Calculated properties

Q: What does LDA on r2SCAN+rVV10 geometries give for a polar o-phase (Pca21) Hf0.5Zr0.5O2 (100) film with 6 layers of metal ions and vacuum on both sides (polar axis c, Hf and Zr in alternate planes, 1×2 cell, bare, doped with 2 Sc for Hf and 1 O vacancy per 51 Å² cell, dopants in the second cation layer at the face with the lower vacuum level before doping) (remark: not checked against measurements; the doped film is only metastable)?
A: The solution energy of Sc taking up bixbyite Sc2O3 and giving off monoclinic HfO2 is 0.409 eV per Sc and the change in the vacuum-level step ΔE_vac due to doping (high-E_vac minus low-E_vac surface, labeled before doping) is 0.19 eV.

Q: What does LDA on r2SCAN+rVV10 geometries give for a substrate-free film of 6 cation layers cut parallel to (10-10) from a wurtzite-type GaN crystal (P63mc) (2×1 cell, bare, doped with 1 Sc for Ga per 33 Å² cell, dopants in the second cation layer) (remark: not checked against measurements)?
A: The solution energy (taking up rock-salt ScN and giving off wurtzite GaN) is 1.072 eV per Sc and the E_vac offset change vs. undoped film (dopant-side face − far face) is -0.20 eV.

Q: What does one-shot HSE06 on r2SCAN+rVV10 orbitals and geometries give for a substrate-free film of 6 cation layers cut parallel to (10-10) from a wurtzite-type AlN crystal (P63mc) (3×2 cell, bare, doped with 1 Sc for Al per 92 Å² cell, dopants in the outermost cation layer) (remark: not checked against measurements)?
A: The solution energy (taking up rock-salt ScN and giving off wurtzite AlN) is 0.151 eV per Sc.

Task: estimate the LDA on r2SCAN+rVV10 geometries result for a free-standing (101)-oriented anatase TiO2 film (I41/amd, 6 cation layers thick) (2×1 cell, bare, doped with 2 Sc for Ti and 1 O vacancy per 39 Å² cell, dopants in the second cation layer) (remark: not checked against measurements).
Answer: solution energy (taking up bixbyite Sc2O3 and giving off rutile TiO2) 1.016 eV per Sc and E_vac offset change vs. undoped film (dopant-side face − far face) -0.46 eV